Relaxed structures from a DFT study of a vacancy of Se in WSe2 (P63/mmc)

They can include metastable forms and reference structures, such as a clean host or a free molecule. Learned potentials proposed many of the starting structures, and made any amorphous part.

A periodic cell (Se79W40, charge -1, net moment 1 μB), relaxed in HSE06:
119
Lattice="6.564 -11.3692 0 3.282 0 12.96 -11.487 -8.5269 0" pbc="T T T"
Se -3.285 -18.95 1.579
Se -4.924 -16.109 1.581
Se -1.641 -16.106 1.581
Se -6.564 -13.265 1.58
Se -3.281 -13.265 1.583
Se 0.001 -13.263 1.583
Se 3.285 -13.26 1.582
Se -8.207 -10.421 1.579
Se -4.922 -10.422 1.581
Se -1.641 -10.422 1.583
Se 1.641 -10.423 1.583
Se 4.92 -10.427 1.583
Se -6.564 -7.579 1.58
Se -3.282 -7.579 1.581
Se -0.001 -7.58 1.581
Se 3.281 -7.583 1.581
Se -4.922 -4.735 1.581
Se -1.643 -4.734 1.578
Se 1.638 -4.736 1.578
Se -0.007 -1.891 1.58
W -4.925 -18.003 3.239
W -1.642 -18.002 3.237
W -6.564 -15.16 3.238
W -3.283 -15.16 3.239
W 0 -15.159 3.239
W -8.206 -12.317 3.236
W -4.923 -12.317 3.239
W -1.641 -12.317 3.241
W 1.641 -12.316 3.241
W 4.921 -12.316 3.246
W -9.849 -9.474 3.238
W -6.564 -9.474 3.237
W -3.281 -9.474 3.239
W 0 -9.474 3.24
W 3.281 -9.475 3.241
W -4.923 -6.631 3.238
W -1.641 -6.63 3.237
W 1.64 -6.631 3.237
W -3.282 -3.787 3.239
W -0.002 -3.788 3.236
Se -3.282 -18.948 4.894
Se -4.924 -16.107 4.897
Se -1.641 -16.108 4.897
Se -6.565 -13.265 4.896
Se -3.283 -13.265 4.898
Se 0 -13.265 4.899
Se 3.28 -13.265 4.9
Se -8.204 -10.423 4.893
Se -4.923 -10.422 4.896
Se -1.641 -10.421 4.898
Se 1.64 -10.421 4.899
Se 4.922 -10.419 4.9
Se -6.564 -7.579 4.895
Se -3.282 -7.578 4.896
Se 0 -7.577 4.896
Se 3.281 -7.578 4.896
Se -4.922 -4.737 4.897
Se -1.641 -4.736 4.896
Se 1.64 -4.737 4.894
Se 0 -1.896 4.897
Se 1.654 -0.973 7.93
Se 4.914 -12.321 8.033
Se -6.536 -9.481 8.032
Se -1.674 -18.03 8.08
Se -3.277 -15.172 8.099
Se -0.008 -15.174 8.093
Se 3.285 -15.158 8.084
Se -4.911 -12.323 8.09
Se -1.636 -12.323 8.098
Se 1.641 -12.324 8.09
Se -3.273 -9.474 8.09
Se 0.002 -9.471 8.088
Se 3.282 -9.468 8.073
Se 6.604 -9.495 8.075
Se -4.916 -6.629 8.079
Se -1.632 -6.619 8.082
Se 1.648 -6.617 8.078
Se 4.941 -6.637 8.087
Se 0.003 -3.762 8.059
Se 3.301 -3.782 8.053
W 0.042 -1.787 9.645
W 3.264 -1.816 9.636
W -1.649 -16.135 9.747
W 1.644 -16.109 9.742
W 3.304 -13.26 9.734
W 8.197 -10.591 9.691
W -4.93 -10.419 9.735
W -1.637 -10.42 9.748
W 1.649 -10.421 9.737
W 4.934 -10.438 9.708
W -6.568 -7.603 9.712
W -3.273 -7.572 9.74
W 0.009 -7.567 9.738
W 3.288 -7.574 9.734
W 6.576 -7.602 9.746
W -1.628 -4.715 9.73
W 1.651 -4.702 9.713
W 4.928 -4.73 9.734
W -3.277 -13.272 9.752
W 0.005 -13.276 9.751
Se 0.045 -3.67 11.341
Se 3.258 -3.685 11.344
Se -1.687 -18.111 11.364
Se -3.28 -15.182 11.406
Se -0.003 -15.184 11.403
Se 3.298 -15.153 11.392
Se -4.928 -12.313 11.397
Se -1.634 -12.319 11.405
Se 1.663 -12.318 11.394
Se 5.003 -12.302 11.376
Se 6.607 -9.575 11.367
Se -6.633 -9.471 11.374
Se -3.29 -9.468 11.395
Se 0.012 -9.464 11.394
Se 3.305 -9.478 11.38
Se -4.936 -6.644 11.384
Se -1.625 -6.607 11.393
Se 1.652 -6.595 11.38
Se 4.927 -6.634 11.395

A periodic cell (Se79W40), relaxed in HSE06:
119
Lattice="6.564 -11.3692 0 3.282 0 12.96 -11.487 -8.5269 0" pbc="T T T"
Se -3.297 -18.957 1.568
Se -4.953 -16.106 1.565
Se -1.651 -16.107 1.557
Se -6.579 -13.267 1.564
Se -0.003 -13.252 1.556
Se 3.276 -13.265 1.567
Se -3.281 -13.245 1.56
Se -8.219 -10.441 1.57
Se -4.902 -10.407 1.576
Se 4.888 -10.414 1.583
Se -1.593 -10.333 1.597
Se 1.585 -10.339 1.6
Se -6.551 -7.586 1.562
Se -3.185 -7.578 1.598
Se 3.172 -7.579 1.602
Se -1.6 -4.823 1.601
Se 1.583 -4.827 1.603
Se -4.918 -4.743 1.557
Se -0.013 -1.926 1.584
W -4.938 -18 3.223
W -1.642 -18.005 3.213
W -6.595 -15.156 3.223
W -3.294 -15.152 3.211
W -0.004 -15.157 3.209
W -8.222 -12.339 3.226
W -4.926 -12.313 3.219
W -1.633 -12.297 3.217
W 1.626 -12.304 3.22
W 4.91 -12.322 3.229
W -9.856 -9.486 3.226
W -6.566 -9.479 3.22
W -3.258 -9.458 3.248
W -4.906 -6.632 3.219
W -3.282 -3.805 3.22
W 3.246 -9.46 3.252
W -0.005 -9.353 3.296
W -1.541 -6.693 3.296
W 1.526 -6.695 3.298
W -0.009 -3.824 3.253
Se -3.286 -18.949 4.873
Se -4.936 -16.099 4.872
Se -1.649 -16.104 4.864
Se -6.569 -13.265 4.875
Se -3.279 -13.258 4.869
Se -0.006 -13.264 4.869
Se 3.266 -13.271 4.875
Se -8.21 -10.433 4.876
Se -4.924 -10.421 4.881
Se -1.616 -10.414 4.9
Se 1.604 -10.418 4.901
Se 4.911 -10.422 4.886
Se -6.561 -7.579 4.87
Se -3.265 -7.559 4.9
Se 3.251 -7.559 4.904
Se -1.659 -4.768 4.902
Se 1.64 -4.77 4.905
Se -4.93 -4.738 4.869
Se -0.01 -1.901 4.888
Se -0.009 -7.582 5.04
Se -1.641 -18.002 8.062
Se -3.282 -15.159 8.061
Se 0 -15.159 8.064
Se 3.282 -15.159 8.066
Se -4.923 -12.317 8.063
Se -1.641 -12.317 8.065
Se 1.641 -12.317 8.065
Se 4.923 -12.318 8.065
Se -6.565 -9.475 8.063
Se -3.283 -9.475 8.066
Se -0.001 -9.477 8.068
Se 3.282 -9.477 8.06
Se 6.564 -9.475 8.061
Se -4.923 -6.633 8.065
Se -1.643 -6.631 8.07
Se 1.64 -6.631 8.064
Se 4.924 -6.632 8.058
Se -0.001 -3.789 8.067
Se 3.281 -3.79 8.063
Se 1.64 -0.949 8.064
W -1.642 -16.107 9.72
W 1.64 -16.107 9.722
W -3.283 -13.265 9.721
W 0 -13.264 9.722
W 3.282 -13.264 9.723
W -4.924 -10.423 9.722
W -1.641 -10.423 9.724
W 1.643 -10.421 9.722
W 4.923 -10.421 9.72
W 8.204 -10.422 9.72
W -6.565 -7.58 9.72
W -3.283 -7.581 9.724
W 0.002 -7.58 9.723
W 3.283 -7.581 9.714
W 6.562 -7.58 9.718
W -1.641 -4.737 9.725
W 1.642 -4.738 9.722
W 4.922 -4.74 9.719
W 0 -1.895 9.723
W 3.281 -1.896 9.721
Se -1.642 -18.001 11.377
Se -3.285 -15.161 11.377
Se -0.002 -15.159 11.378
Se 3.281 -15.159 11.38
Se -4.925 -12.32 11.378
Se -1.642 -12.318 11.379
Se 1.642 -12.315 11.38
Se 4.923 -12.314 11.379
Se -6.565 -9.475 11.378
Se -3.283 -9.476 11.38
Se 0.003 -9.474 11.38
Se 3.284 -9.469 11.377
Se 6.563 -9.473 11.377
Se -4.925 -6.633 11.379
Se -1.638 -6.634 11.381
Se 1.648 -6.636 11.377
Se 4.919 -6.636 11.375
Se 0.003 -3.79 11.381
Se 3.283 -3.792 11.379
Se 1.642 -0.946 11.379

A periodic cell (Se79W40), relaxed in HSE06:
119
Lattice="6.564 -11.3692 0 3.282 0 12.96 -11.487 -8.5269 0" pbc="T T T"
Se -3.285 -18.951 1.574
Se -4.924 -16.11 1.575
Se -1.641 -16.107 1.575
Se -6.564 -13.266 1.575
Se -3.281 -13.265 1.577
Se 0.002 -13.264 1.578
Se 3.285 -13.262 1.579
Se -8.208 -10.422 1.573
Se -4.922 -10.423 1.575
Se -1.64 -10.423 1.578
Se 1.642 -10.425 1.578
Se 4.921 -10.429 1.578
Se -6.564 -7.579 1.574
Se -3.282 -7.58 1.576
Se -0.002 -7.582 1.576
Se 3.281 -7.584 1.575
Se -4.921 -4.736 1.577
Se -1.643 -4.736 1.576
Se 1.638 -4.738 1.574
Se -0.007 -1.893 1.577
W -4.926 -18.003 3.232
W -1.641 -18.002 3.231
W -6.565 -15.161 3.231
W -3.282 -15.161 3.233
W 0.001 -15.16 3.234
W -8.206 -12.318 3.229
W -4.923 -12.318 3.233
W -1.64 -12.318 3.235
W 1.642 -12.318 3.237
W 4.922 -12.317 3.241
W -9.848 -9.476 3.232
W -6.564 -9.475 3.23
W -3.281 -9.475 3.234
W 0 -9.476 3.235
W 3.282 -9.477 3.235
W -4.922 -6.632 3.233
W -1.641 -6.632 3.233
W 1.64 -6.634 3.231
W -3.281 -3.789 3.235
W -0.001 -3.79 3.232
Se -3.282 -18.948 4.886
Se -4.924 -16.107 4.889
Se -1.641 -16.108 4.89
Se -6.565 -13.265 4.888
Se -3.283 -13.266 4.891
Se 0 -13.266 4.893
Se 3.281 -13.266 4.896
Se -8.204 -10.424 4.885
Se -4.924 -10.423 4.889
Se -1.641 -10.423 4.893
Se 1.641 -10.422 4.894
Se 4.923 -10.421 4.895
Se -6.564 -7.581 4.888
Se -3.282 -7.58 4.891
Se 0.001 -7.58 4.891
Se 3.282 -7.58 4.89
Se -4.923 -4.738 4.892
Se -1.64 -4.739 4.891
Se 1.642 -4.739 4.888
Se 0 -1.898 4.891
Se 1.649 -0.946 7.914
Se 0.001 -3.758 8.05
Se -1.666 -18.01 8.054
Se -3.277 -15.16 8.086
Se -0.003 -15.167 8.086
Se 3.287 -15.16 8.079
Se -4.916 -12.317 8.085
Se -1.634 -12.32 8.091
Se 1.654 -12.326 8.083
Se 4.953 -12.338 8.051
Se -6.581 -9.497 8.054
Se -3.285 -9.476 8.085
Se 0.003 -9.476 8.081
Se 3.293 -9.476 8.068
Se 6.6 -9.48 8.053
Se -4.923 -6.635 8.074
Se -1.636 -6.622 8.078
Se 1.65 -6.627 8.067
Se 4.939 -6.627 8.08
Se 3.3 -3.76 8.053
W -1.65 -16.127 9.737
W 1.643 -16.112 9.736
W -3.279 -13.267 9.745
W 0.011 -13.272 9.744
W 3.312 -13.268 9.732
W 8.21 -10.544 9.659
W -4.94 -10.424 9.736
W -1.64 -10.42 9.741
W 1.656 -10.425 9.731
W 4.959 -10.438 9.703
W -6.589 -7.597 9.707
W -3.28 -7.576 9.735
W 0.009 -7.57 9.729
W 3.295 -7.576 9.726
W 6.578 -7.593 9.735
W -1.625 -4.716 9.729
W 1.649 -4.704 9.702
W 4.923 -4.723 9.734
W 0.115 -1.833 9.656
W 3.182 -1.835 9.659
Se -1.69 -18.091 11.357
Se -3.279 -15.173 11.399
Se -0.002 -15.179 11.394
Se 3.297 -15.158 11.39
Se -4.929 -12.312 11.398
Se -1.631 -12.317 11.398
Se 1.671 -12.318 11.39
Se 5.033 -12.318 11.352
Se 6.62 -9.559 11.354
Se -6.661 -9.477 11.356
Se -3.295 -9.469 11.392
Se 0.014 -9.467 11.386
Se 3.316 -9.483 11.371
Se -4.944 -6.648 11.378
Se -1.627 -6.614 11.385
Se 1.654 -6.603 11.371
Se 4.928 -6.633 11.388
Se 0.057 -3.701 11.351
Se 3.24 -3.705 11.353
